DFT results

When neutral aluminum on the calcium site (AlCa) in AlAuCa [Pnma] (24-atom supercell, elemental reference states) is calculated with r2SCAN, the formation energy is 1.71 eV.
We ran PET-OMAD-S (machine-learned potential) on the (10-10) surface of CaZnPb [P63mc] (12.2 Å film) and found that its surface energy is 0.98 J/m².
We ran PET-OMat-S (machine-learned potential) on AlCuSeS [Cc] and found that its elastic Debye temperature is 337.1 K.
When the Sr2SiO4(001) surface [Fddd] (16.1 Å thick layer) is calculated with SevenNet-l3i5 (machine-learned potential), the surface energy is 0.69 J/m².
We ran r2SCAN on a neutral magnesium vacancy (VMg) (next to 3 Ag, 1 Mg and 12 Zn) in Zn8AgMg3 [P3m1] (36-site supercell) and found that its density of states within about 0.4 eV of the Fermi level is 0.240 states/eV per atom.
When ordered In0.5Ga0.5As0.5Sb0.5 [Cm] is calculated with PBEsol, the calculated gap between filled and empty levels is 0.000 eV.
We ran r²SCAN+SOC on the Ru3Nb2Ti(11-20) surface [P-3m1] (8.8 Å thick layer) (remark: doubtful) and found that its density of states within about 0.2 eV of the Fermi level is 0.586 states/eV per atom.
We ran r²SCAN+D4 on a neutral copper interstitial defect (Cu_i) in Ga3PAsSb [P1] (24-site supercell) and found that its calculated gap between filled and empty levels is 0.000 eV.
When a tellurium atom occupying an antimony lattice site (TeSb) in B5As3Sb2 [C2] (1 of 6 replaced) is calculated with r2SCAN, the lattice constant a is 11.07 Å, the lattice constant b is 4.978 Å, the lattice constant c is 7.837 Å, the mean distance from the doped site to its 4 nearest neighbours is 2.285 Å and the change in volume per atom is 0.139 %.
We ran PET-MAD-S 1.6 (machine-learned potential) on Cd3SnSe4 [I-42m] and found that its elastic constant C11 is 51.18 GPa, its elastic constant C12 is 40.70 GPa, its elastic constant C13 is 40.71 GPa, its elastic constant C33 is 49.00 GPa, its elastic constant C44 is -11.40 GPa and its highest zone-centre vibration of the computed cell is 172.9 cm⁻¹.
When the ZnCuPd3(001) surface [Cmcm] (8.1 Å thick layer) is calculated with HSE06, the calculated band gap is 0.00 eV.
We ran mBEEF on Sc7Mg7PSe13 [R3] and found that its density of states within about 0.4 eV of the Fermi level is 0.500 states/eV per atom.
When a neutral O vacancy in InCu3O2 [Pccm] (24-atom cell) is calculated with SOGGA11, the density of states within about 0.4 eV of the Fermi level is 0.240 states/eV per atom.
When the ordered Mg0.4Cd0.6S0.2Te0.8(11-20) surface [R3m] (8.9 Å thick layer) is calculated with PBEsol, the electron affinity is 3.71 eV.
When ZnCd5Se3S3 [Pm] is calculated with PET-MAD-S 1.6 (machine-learned potential), the elastic Debye temperature is 208.2 K.
We ran HSE06+D3 on Sn2HfSe6 [P-31m] and found that its lattice constant a is 6.588 Å, its lattice constant c is 6.417 Å, its density is 6.125 g/cm³, its mean distance to the nearest neighbour is 2.692 Å and its mean spacing of the layers is 6.417 Å.
We ran HISS on AgCuF6 [R-3] and found that its calculated band gap is 3.43 eV.
We ran optPBE-vdW on a neutral cesium vacancy (VCs) in Mn3Cs2Te4 [Ibam] (36-site supercell) (remark: not the ground state) and found that its net spin moment of the cell is 59 μB and its largest spin moment on one atom is 4.248 μB.
When a gallium atom occupying a tin lattice site (GaSn) (site 1 of 2) in Sn2InAg5Au4 [P3m1] (1 of 8 replaced) is calculated with PBEsol, the density of states within about 0.4 eV of the Fermi level is 0.294 states/eV per atom.
We ran HSE06 on the CrGdO3(001) surface [Pnma] (10.5 Å thick layer) (remark: not the ground state) and found that its net magnetic moment is 2.00 μB per atom.
We ran vdW-DF3-opt1 on the ZnAu(001) surface [P213] (5.0 Å thick layer) (remark: doubtful: it includes the strain energy of another functional's geometry) and found that its surface energy is 0.94 J/m².
When ordered In0.75Ga0.25P0.25Sb0.75 [Cm] is calculated with SevenNet-l3i5 (machine-learned potential), the elastic Debye temperature is 194.5 K.
When the (001) surface of SrAg2AlSe4 [I222] (3.9 Å film) is calculated with PET-OMAD-S (machine-learned potential), the surface energy is 0.43 J/m².
We ran PBEsol on a silver atom occupying a chromium lattice site (AgCr) in MoSi2-type AlCr2 (1 of 18 replaced) and found that its density of states within about 0.4 eV of the Fermi level is 0.732 states/eV per atom.